scalar-relativistic r²SCAN run on an isolated pair of neutral Br and Te atoms, lowest electronic state found, classical scattering by the repulsive part of the potential, Br striking Te at rest, by laboratory energy (remark: not checked against measurements) finished: nuclear stopping cross-section εn at an incident energy of 163 eV = 403 eV Å², nuclear stopping cross-section εn at an incident energy of 488 eV = 749 eV Å², nuclear stopping cross-section εn at an incident energy of 1626 eV = 1380 eV Å², nuclear stopping cross-section εn at an incident energy of 4879 eV = 2160 eV Å²
scalar-relativistic r²SCAN run on isolated neutral K–Pb atom pair, lowest state found, repulsive part of V(R), classical collision of moving Pb with stationary K, lab-frame projectile energy (remark: not checked against measurements) finished: nuclear stopping cross-section εn at an incident energy of 630 eV = 846 eV Å², nuclear stopping cross-section εn at an incident energy of 1890 eV = 1520 eV Å², nuclear stopping cross-section εn at an incident energy of 6299 eV = 2690 eV Å², nuclear stopping cross-section εn at an incident energy of 18898 eV = 4150 eV Å²